{"compound": "Al₇NiPt₂Ru₄", "space_group": "P4mm, no. 99", "system": "pressurized to 6 GPa", "method": "r²SCAN", "length of lattice vector a [Å]": 2.992, "c [Å]": 20.29, "density ρ [g/cm3]": 9.525, "avg. NN distance r_NN [Å]": 2.531, "smallest first-neighbour distance of aluminum [Å]": 2.461, "longest Al bond length in the first coordination shell [Å]": 3.151}
{"compound": "PdCo₂Si₆", "space_group": "Immm, no. 71", "method": "PW91", "formation energy per atom [eV per atom]": -0.33}
{"compound": "MnTiBa₂O₆", "space_group": "P4/mmm, no. 123", "method": "MACE-MPA-0 (machine-learned potential)", "remark": "not the ground state", "C44 [GPa]": 105.9}
{"compound": "Pb₂RbCsI₆", "space_group": "P4/mmm, no. 123", "method": "PBE+D3(BJ)", "directionally averaged hole effective mass (harmonic mean) [m0]": 0.118}
{"compound": "ZrHfO₄", "space_group": "Cmmm, no. 65", "method": "MACE-MPA-0 (machine-learned potential)", "total energy with respect to the P4̄m2 structure [meV per atom]": -8.48}
{"compound": "Zn₂NaBaGe₂", "space_group": "P6̄m2, no. 187", "method": "MACE-MPA-0 (machine-learned potential)", "remark": "doubtful: it relaxed to a cell whose proportions differ from the given one's by over 8%", "formation energy per atom [eV per atom]": -0.27}
{"compound": "Zn₃MgO₄", "space_group": "I4̄2m, no. 121", "method": "rigid-ion Morse (force field)", "mean atomic volume [Å³ per atom]": 11.8}
{"compound": "MoNbN₂", "space_group": "P3̄m1, no. 164", "system": "[0001] axis strained uniaxially by +3%", "method": "MACE-MPA-0 (machine-learned potential)", "mean atomic volume [Å³ per atom]": 10.6}